DFT results

r²SCAN run on PdPtZn (space group Cm) finished: average Pd Bader charge = -0.16 e, average Pt Bader charge = -0.47 e, average Zn Bader charge = 0.63 e
r²SCAN run on Co-Ni-Ga compound CoNi12Ga3 (space group P4/mmm, tetragonal) finished: Co 3d PDOS at EF (states/eV/Co atom) = 1.02, Ni 3d PDOS at EF (states/eV/Ni atom) = 0.57, Ga 4s PDOS at EF (states/eV/Ga atom) = 0.067, Ga 4p PDOS at EF (states/eV/Ga atom) = 0.14
r2SCAN+U run on Fe5Sn(PO4)6 (space group R3, rhombohedral) finished: elastic shear modulus = 46.5 GPa, E-modulus = 126 GPa, lateral contraction ratio ν = 0.36, volumetric mass density = 3.66 g cm⁻³, bulk modulus −V(∂P/∂V) = 146 GPa, universal anisotropy factor AU = 0.64
r²SCAN run on Fe-Co compound Fe2Co (space group P-1, triclinic) finished: Js = 2.46 T, electron spin polarisation at εF = -28 % [lab value: Fe2Co (phase not stated): saturation magnetisation 2.43 T (298 K, saturation induction, approximate composition)]
r²SCAN run on Co2Mn3S8 (space group C2/m) finished: 3d orbital population per Co atom (occupied states) = 7.6, occupied Co 3d band centre relative to the VBM = -1.68 eV, 3d orbital population per Mn atom (occupied states) = 5.3, occupied Mn 3d band centre relative to the VBM = -3.32 eV, 3p orbital population per S atom (occupied states) = 4.6, occupied S 3p band centre relative to the VBM = -3.33 eV
r²SCAN run on Ni-Pt compound Ni3Pt2 (space group I4/mmm, tetragonal) finished: L* value = 86, CIELAB a* (+ red, − green) = 2, CIE b* = 2, chroma (C*ab) = 3
r²SCAN run on Sr-Zn-Al compound SrZn3Al (space group I4mm, tetragonal) finished: g(EF) = 0.43 per eV per atom
r²SCAN run on Ba-Pt-Cu-Ga compound Ba2Pt4CuGa3 (space group P-4m2, tetragonal) finished: ħω_p (intraband, unscreened) = 4.34 eV, minimum unscreened plasma energy over polarizations = 2.80 eV, ħω of the lowest plasmon = 11.85 eV, −ε′/ε″ (633 nm) = 0.28, solar absorptance of an opaque sample = 39 %, daylight transmission at 10 nm thickness = 34 %
r²SCAN run on Mg-Pd-Ga compound Mg5Pd6Ga (space group Immm, orthorhombic) finished: ε1 at 633 nm = -8.8, imaginary part of the dielectric function at 633 nm = 6.5
r²SCAN run on Cu-Zn-Al compound Cu5ZnAl4 (space group P4/mmm, tetragonal) finished: distance between the nearest copper and aluminum atoms = 2.53 Å, distance between the nearest copper and zinc atoms = 2.54 Å
r²SCAN run on barium tin germanide (BaSn2Ge2) (space group I4/mmm, tetragonal) finished: 4s orbital population per Ge atom (occupied states) = 1.6, centroid of the occupied Ge 4s PDOS (EF = 0) = -8.09 eV, 4p orbital population per Ge atom (occupied states) = 2.8, centroid of the occupied Ge 4p PDOS (EF = 0) = -3.40 eV
r²SCAN run on Ba-Sn-Bi compound Ba4Sn9Bi3 (space group P6_3/mmc, hexagonal) finished: EFG Vzz (Bi) = 64.6 ×10²¹ V/m², EFG asymmetry parameter η at the Bi site = 0.37, magnitude of the Bi quadrupole coupling constant = 659 MHz, highest nuclear quadrupole resonance frequency of bismuth = 109 MHz